When the interstitial O atom diffusing along the (101) twin boundary of MnP-prototype NiSi is calculated with PBEsol (remark: not checked against measurements; some host atoms leave their sites in the lowest form), the energy of the defect at the boundary minus that of the same defect in bulk NiSi is -1.74 eV.